formula; space group; system; functional; remark; result
gaseous GaH2(NEt2); -; name: (diethylamido)dihydridogallium; binary-encounter-Bethe (BEB) theory on G0W0 levels//ωB97X-D3(BJ); not checked against measurements; electron energy at the peak of the ionization cross section 74 eV
the gas-phase reaction RuCp2 + Si(OCH3)(OSiH3)3 → Ru(CH3O)Cp + Si(OSiH3)3(cyclo[CHCHCHCHCH]); -; "second reactant: a molecular model of a methoxy group; surface modeled: silica"; ωB97X-D3(BJ); -; "Ru-C distance (reacting bond in the first reactant) 2.17 Å; Ru-C Mayer bond order (reacting bond in the first reactant) 2.44; Hirshfeld charge on the Ru in the first reactant 0.30 e; Si-O distance (reacting bond in the second reactant) 1.62 Å; Si-O Mayer bond order (reacting bond in the second reactant) 1.24; Hirshfeld charge on the Si at the reaction site in the second reactant 0.6 e"
a bilayer of WSiGeN4 (N-Si-N-W-N-Ge-N from the bottom) on MoSi2N4 in AbBcBbA AbBcBbA stacking; -; sites lettered from the bottom, anions in capitals, strained to a common lattice; optB86b-vdW; not checked against measurements; "energy relative to AbBcBbA BcCaCcB stacking 61.55 meV per unit cell; interlayer spacing between the facing atomic planes 3.479 Å; electrostatic potential step (vacuum above minus below) -545.5 mV"
a-In–Ga–Zn–O with cation ratio In:Ga:Zn = 1:1:2; -; "Ga atom (bonded to 4 O; 3.24 Å from the defect) at interstitial H (charge -1; as a hydroxyl; nearest metals Zn at 2.4 Å, Zn at 2.4 Å, Zn at 2.5 Å, Zn at 2.8 Å and In at 2.9 Å)"; HSE06 on r2SCAN geometries; "such values missed their lab check; a learned potential made the glass; it may ionize in a larger cell; metals trap two of the electrons, and in HSE06 such forms are almost never as stable as charge +1; includes a lasting rearrangement of the glass"; quadrupole coupling C_Q of ⁷¹Ga 9.6 MHz
non-crystalline Ga-Zn oxide of metal composition Ga:Zn = 1:1; -; "Zn atom (bonded to 4 O; 3.61 Å from the defect) at interstitial H (charge +1; as a hydroxyl; nearest metals Zn at 2.4 Å, Zn at 2.5 Å, Zn at 2.5 Å, Ga at 3.0 Å and Zn at 3.0 Å)"; r2SCAN; "such values missed their lab check; a learned potential made the glass"; "quadrupole coupling C_Q of ⁶⁷Zn 23.2 MHz; field-gradient asymmetry η 0.87"
(101) surface of α-cristobalite SiO2 with 4.9 Q³ silanols/nm²; -; "band of the O-H stretch of hydrogen-bonded OH bonded to Si (the higher in wavenumber of 2 such; one mode per cell) at the reacting site after the step Hf-O-H* + ZnEt2 → Hf-O-ZnEt* + C2H6 (earlier: HfCl4 binds at O-H and loses Cl as HCl, then H2O replaces the grafted group's Cl with OH, releasing HCl (three times)), cell covering 1.6 square nanometres"; rev-vdW-DF2; "not checked against measurements; the product may have lower forms"; infrared intensity (per cell, field normal to the surface) 160 km/mol
Nb4N3; #139; Ag on the Nb site (Ag_Nb), most favorable crystallographically distinct site; RPBE on r2SCAN geometries; not checked against measurements; solution energy (against bulk Ag and bulk Nb) 3.28 eV
gaseous Co(EtCp)(SiH3); -; -; ωB97M-V//ωB97X-D3(BJ); -; ground-state spin multiplicity 4
Ti2N; #136; B trapped at a vacancy of N, B with 6 Ti neighbors, incl. vacancy formation, μ_B from α-B, μ_N from elemental N; r2SCAN; not checked against measurements; solution energy (without zero-point energy) 3.13 eV
hydrogen-covered silicon (111) surface; -; reaction CH3(g) + H* → CH4(g) (abstraction by a radical) at a surface Si atom, cell cross-section 1.15 nm² parallel to the surface; transition-state theory on HSE06-D3(BJ)//r2SCAN+rVV10; r2SCAN+rVV10 missed its lab check on barriers; "log10 of the rate of crossing the barrier in s⁻¹ (from the gas at 1 Torr, per free site, 400 °C) 4.2; log10 of the rate of crossing the barrier in s⁻¹ (from the gas at 1 Torr, per free site, 600 °C) 4.3; log10 of the rate of crossing the barrier in s⁻¹ (from the gas at 1 Torr, per free site, 800 °C) 4.4; log10 of the rate of crossing the barrier in s⁻¹ (from the gas at 1 Torr, per free site, 1000 °C) 4.4"
monolayer MgCl2 sliding on monolayer PtSe2 from the antiparallel AbC AcB to the antiparallel AbC BaC configuration; -; stacking listed bottom to top, anions in uppercase, layers strained to a common in-plane lattice constant; rev-vdW-DF2; not checked against measurements; "lattice constant 3.684 Å; change in the electrostatic potential step (vacuum above minus below) -35.7 mV; switchable 2D polarization (half the magnitude of the change in the vertical dipole per area) 0.158 pC/m"
amorphous HfF4; -; ligand transfer F* + Ga(CH3)3 → CH3* + GaF(CH3)2, which hands CH3 to a top Hf atom (originally bonded to 6 F), simulation cell with a 1.39 nm² cross-section parallel to the surface; rev-vdW-DF2//r2SCAN+rVV10; "r2SCAN+rVV10 missed its lab check on barriers; a higher saddle may lie on the way; a more strongly bound state lies off this path; one site of one small amorphous model"; overall barrier (largest rise from any state to a later one, desorption included) 1.59 eV
layered hexagonal (held flat) AlN with C on 4.17% of the anion sites and O on 4.17% of the anion sites; -; no applied stress or strain, modeled with an Al48C2N44O2 cell; r2SCAN+rVV10; the same calculation in HSE06 missed its lab check; calculated band gap (counting any defect levels) 3.80 eV
perovskite BaZrO3 with 1 W for Zr and 1 Ba vacancy in 8 formula units; -; lowest arrangement found, stress-free, space group R3m, pseudocubic axes a ≤ b ≤ c; PBEsol; the same calculation in r2SCAN+rVV10 missed its lab check; "soft-mode frequency along a 106 cm-1; soft-mode frequency along b 106 cm-1; soft-mode frequency along c 106 cm-1; soft-mode share of the ionic permittivity along a 0.13; soft-mode share of the ionic permittivity along b 0.13; soft-mode share of the ionic permittivity along c 0.13"
fluorinated anatase TiO2(101) with 5.2 terminal and 5.2 bridging F per nm²; -; etch step *TiF + HCl(g) → *TiF-Cl + H (on 1 O), where Cl is shared with Ti (HCl splitting its H-Cl bond), at a site with one Ti that starts bonded to O at 1.86, O at 1.93, O at 1.93, O at 1.96, O at 2.00 and F at 1.98 Å, 1.16 nm² cell; HSE06-D3(BJ)//r2SCAN+rVV10; -; "calculated gap of the thin slab with its surface states (before the step) 4.07 eV; highest occupied level of the slab (before the step, relative to vacuum) -10.55 eV; lowest unoccupied level of the slab (before the step, relative to vacuum) -6.48 eV; calculated gap of the thin slab with its surface states (at the transition state) 2.83 eV; calculated gap of the thin slab with its surface states (with the products adsorbed) 3.15 eV"
O vacancy near the interface of HfO2/SiO2 on the Si(001) substrate; -; 3.6 Å deep in a-HfO2, measured from interface 3, the 2nd SiO2/HfO2 interface, 3-fold Hf-coordinated site; r2SCAN; "one site in one model; a metastable level in HSE06; not converged with the cell's size; a lower structure may be missing; the same calculation in HSE06 missed its lab check"; transition level above valence band of Si (+2/+1) 0.31 eV